Calculated properties

r²SCAN run on Zn3Hf2 [I4/mmm, No. 139] finished: avg. imaginary dielectric constant from band-to-band transitions (800–2500 nm) = 36.6, average C_abs/V of a small sphere in water (λ = 700–1350 nm) = 5.1 μm² per μm³, average C_abs/V of a small sphere in water (λ = 400–700 nm) = 17.5 μm² per μm³